{"compound": "aqueous deprotonation reaction [Ta(OH)₄(H₂O)₂]⁺ → [TaO(OH)₃(H₂O)₂] + H⁺", "method": "DLPNO-CCSD(T)/CBS//B3LYP-D4 plus ωB97M-V/SMD solvation with no outer waters and a literature proton hydration energy", "remark": "the same calculation in ωB97M-V/SMD missed its lab check; the method's mean absolute error on like measurements is 4.4 log units", "−log Ka at 25 °C": -0.6}
{"compound": "dissociation of [Ru(C₆H₆O₇)(H₂O)₄]⁺ into [Ru(C₆H₅O₇)(H₂O)₃], H₂O and H⁺ in water", "system": "ligand, in any protonation state: citrate", "method": "LC-ωPBE-D3(BJ)/SMD//B3LYP-D4 with no outer waters and a literature proton hydration energy", "remark": "the same calculation in ωB97M-V/SMD missed its lab check; the method's mean absolute error on like measurements is 4.1 log units", "−log Ka at 25 °C": -3.7}
{"compound": "deprotonation of [GaF(H₂O)₅]²⁺ in water to give [GaF(OH)(H₂O)₄]⁺ and H⁺", "method": "PBE0-D3(BJ)/SMD//B3LYP-D4 with no outer waters and a literature proton hydration energy", "remark": "the same calculation in ωB97M-V/SMD missed its lab check; the method's mean absolute error on like measurements is 4.1 log units", "−log Ka at 25 °C": -0.3}
{"compound": "ionization of aqueous C₂H₅NO₂ to C₂H₄NO₂⁻ and H⁺", "system": "ligand, in any protonation state: glycinate", "method": "r²SCAN-D4/SMD//B3LYP-D4 with no outer waters and a literature proton hydration energy", "remark": "the same calculation in ωB97M-V/SMD missed its lab check; the method's mean absolute error on like measurements is 3.4 log units", "−log Ka at 25 °C": 11.5}
{"compound": "the aqueous equilibrium [SrF(H2O)7]⁺ ⇌ [SrF(OH)(H2O)6] + H⁺", "method": "ωB97M-V/SMD//B3LYP-D4 with no outer waters and a literature proton hydration energy", "remark": "this method missed its lab check; the method's mean absolute error on like measurements is 4.1 log units", "−log Ka at 25 °C": 16.4, "ΔG° of reaction at 25 °C [kJ mol⁻¹]": 93.4}
{"compound": "[Ag(NH₂OH)(H₂O)₃]⁺(aq) ⇌ [Ag(NH₂OH)(OH)](aq) + 2 H₂O + H⁺(aq)", "system": "ligand, in any protonation state: hydroxylamine", "method": "ωB97M-V/SMD//B3LYP-D4 with no outer waters and a literature proton hydration energy", "remark": "this method missed its lab check; the method's mean absolute error on like measurements is 4.1 log units", "−log Ka at 25 °C": 8.7, "ΔG° of reaction at 25 °C [kJ mol⁻¹]": 49.4}
{"compound": "dissociation of [MoO₂(OH)(H₂O)₃]⁺ into [MoO₂(OH)₂(H₂O)], H₂O and H⁺ in water", "method": "PBE0-D3(BJ)/SMD//B3LYP-D4 with no outer waters and a literature proton hydration energy", "remark": "the same calculation in ωB97M-V/SMD missed its lab check; the method's mean absolute error on like measurements is 4.1 log units", "−log Ka at 25 °C": -5.7}
{"compound": "protolytic equilibrium [CdCl₂(H₂O)₄] ⇌ H⁺ + [CdCl₂(OH)(H₂O)₂]⁻ + H₂O in aqueous medium", "method": "PBE0-D3(BJ)/SMD//B3LYP-D4 with no outer waters and a literature proton hydration energy", "remark": "the same calculation in ωB97M-V/SMD missed its lab check; the method's mean absolute error on like measurements is 4.1 log units", "−log Ka at 25 °C": 11.7}
{"compound": "deprotonation of [TiO(H₃PO₄)(H₂O)₄]²⁺ in water to give [TiO(H₂PO₄)(H₂O)₄]⁺ and H⁺", "system": "ligand, in any protonation state: phosphate", "method": "ωB97M-V/SMD//B3LYP-D4 with no outer waters and a literature proton hydration energy", "remark": "this method missed its lab check; the method's mean absolute error on like measurements is 4.1 log units", "−log Ka at 25 °C": -7.9, "ΔG° of reaction at 25 °C [kJ mol⁻¹]": -45.3}
{"compound": "the aqueous equilibrium [Al(NH2OH)(H2O)5]³⁺ ⇌ [Al(NH2OH)(OH)(H2O)4]²⁺ + H⁺", "system": "ligand, in any protonation state: hydroxylamine", "method": "ωB97M-V/SMD//B3LYP-D4 with no outer waters and a literature proton hydration energy", "remark": "this method missed its lab check; the method's mean absolute error on like measurements is 4.1 log units", "−log Ka at 25 °C": -3.9, "ΔG° of reaction at 25 °C [kJ mol⁻¹]": -22.3}
{"compound": "aqueous deprotonation reaction [In(C₃H₂O₄)(H₂O)₄]⁺ → [In(C₃H₂O₄)(OH)(H₂O)₃] + H⁺", "system": "ligand, in any protonation state: malonate", "method": "r²SCAN-D4/SMD//B3LYP-D4 with 12 explicit outer waters", "remark": "the same calculation in ωB97M-V/SMD missed its lab check; the method's mean absolute error on like measurements is 2.6 log units", "−log Ka at 25 °C": 2.7}
{"compound": "aqueous equilibrium C6H20N4²⁺ ⇌ C6H19N4⁺ + H⁺", "system": "ligand, in any protonation state: triethylenetetramine", "method": "LC-ωPBE-D3(BJ)/SMD//B3LYP-D4 with no outer waters and a literature proton hydration energy", "remark": "the same calculation in ωB97M-V/SMD missed its lab check; the method's mean absolute error on like measurements is 3.8 log units", "−log Ka at 25 °C": 9.9}
{"compound": "the aqueous equilibrium [Mn(NO3)(H2O)5]⁺ ⇌ [Mn(NO3)(OH)(H2O)4] + H⁺", "system": "ligand, in any protonation state: nitrate", "method": "PBE0-D3(BJ)/SMD//B3LYP-D4 with no outer waters and a literature proton hydration energy", "remark": "the same calculation in ωB97M-V/SMD missed its lab check; the method's mean absolute error on like measurements is 4.1 log units", "−log Ka at 25 °C": 12.1}
{"compound": "protolytic equilibrium [Cu(C₂O₄)(H₂O)₄] ⇌ H⁺ + [Cu(C₂O₄)(OH)(H₂O)₂]⁻ + H₂O in aqueous medium", "system": "ligand, in any protonation state: oxalate", "method": "PBE0-D3(BJ)/SMD//B3LYP-D4 with 12 explicit outer waters", "remark": "the same calculation in ωB97M-V/SMD missed its lab check; the method's mean absolute error on like measurements is 2.2 log units", "−log Ka at 25 °C": 7.0}
{"compound": "aqueous deprotonation reaction [CrF₂(H₂O)₄]⁺ → [CrF₂(OH)(H₂O)₃] + H⁺", "method": "r²SCAN-D4/SMD//B3LYP-D4 with 12 explicit outer waters", "remark": "the same calculation in ωB97M-V/SMD missed its lab check; the method's mean absolute error on like measurements is 2.6 log units", "−log Ka at 25 °C": 1.4}
{"compound": "aqueous equilibrium [Al(C2H7O7P2)(H2O)4]²⁺ + H2O ⇌ [Al(C2H6O7P2)(H2O)5]⁺ + H⁺", "system": "ligand, in any protonation state: 1-hydroxyethane-1,1-diphosphonate", "method": "ωB97M-V/SMD//B3LYP-D4 with 12 explicit outer waters", "remark": "this method missed its lab check; the method's mean absolute error on like measurements is 1.6 log units", "−log Ka at 25 °C": -0.2, "ΔG° of reaction at 25 °C [kJ mol⁻¹]": -1.2}
{"compound": "the aqueous equilibrium [Pb(H2PO4)(H2O)4]⁺ ⇌ [Pb(HPO4)(H2O)3] + H2O + H⁺", "system": "ligand, in any protonation state: phosphate", "method": "PBE0-D3(BJ)/SMD//B3LYP-D4 with no outer waters and a literature proton hydration energy", "remark": "the same calculation in ωB97M-V/SMD missed its lab check; the method's mean absolute error on like measurements is 4.1 log units", "−log Ka at 25 °C": 3.7}
{"compound": "the aqueous equilibrium [ZrCl(OH)3(H2O)2] ⇌ [ZrCl(OH)4(H2O)]⁻ + H⁺", "method": "r²SCAN-D4/SMD//B3LYP-D4 with 12 explicit outer waters", "remark": "the same calculation in ωB97M-V/SMD missed its lab check; the method's mean absolute error on like measurements is 2.6 log units; a species may have a lower form", "−log Ka at 25 °C": 4.3}
{"compound": "deprotonation of [Pt(NH₃)(H₂O)₃]²⁺ in water to give [Pt(NH₃)(OH)(H₂O)₂]⁺ and H⁺", "method": "ωB97M-V/SMD//B3LYP-D4 with no outer waters and a literature proton hydration energy", "remark": "this method missed its lab check; the method's mean absolute error on like measurements is 4.1 log units", "−log Ka at 25 °C": -1.6, "ΔG° of reaction at 25 °C [kJ mol⁻¹]": -8.9}
{"compound": "aqueous equilibrium [CdCl3(H2O)3]⁻ ⇌ [CdCl3(OH)]²⁻ + 2 H2O + H⁺", "method": "ωB97M-V/SMD//B3LYP-D4 with no outer waters and a literature proton hydration energy", "remark": "this method missed its lab check; the method's mean absolute error on like measurements is 4.1 log units", "−log Ka at 25 °C": 9.0, "ΔG° of reaction at 25 °C [kJ mol⁻¹]": 51.1}
{"compound": "protolytic equilibrium [Si(C₂HO₄)(OH)₃(H₂O)] ⇌ H⁺ + [Si(C₂O₄)(OH)₃]⁻ + H₂O in aqueous medium", "system": "ligand, in any protonation state: oxalate", "method": "ωB97M-V/C-PCM//B3LYP-D4 with no outer waters and a literature proton hydration energy", "remark": "the same calculation in ωB97M-V/SMD missed its lab check", "−log Ka at 25 °C": -7.9}
{"compound": "the aqueous equilibrium [CuF(H2O)5]⁺ ⇌ [CuF(OH)(H2O)3] + H2O + H⁺", "method": "ωB97M-V/SMD//B3LYP-D4 with no outer waters and a literature proton hydration energy", "remark": "this method missed its lab check; the method's mean absolute error on like measurements is 4.1 log units", "−log Ka at 25 °C": 5.5, "ΔG° of reaction at 25 °C [kJ mol⁻¹]": 31.6}
{"compound": "reaction [SeO₂(OH)₂](aq) ⇌ [SeO₃(OH)]⁻(aq) + H⁺(aq)", "method": "PBE0-D3(BJ)/SMD//B3LYP-D4 with 12 explicit outer waters", "remark": "the same calculation in ωB97M-V/SMD missed its lab check; the method's mean absolute error on like measurements is 2.2 log units; a structure keeps a stray imaginary mode; a species often fell apart among outer waters", "−log Ka at 25 °C": -3.1}
{"compound": "the aqueous equilibrium [LaF(H2O)8]²⁺ ⇌ [LaF(OH)(H2O)6]⁺ + H2O + H⁺", "method": "LC-ωPBE-D3(BJ)/SMD//B3LYP-D4 with no outer waters and a literature proton hydration energy", "remark": "the same calculation in ωB97M-V/SMD missed its lab check; the method's mean absolute error on like measurements is 4.1 log units", "−log Ka at 25 °C": 14.5}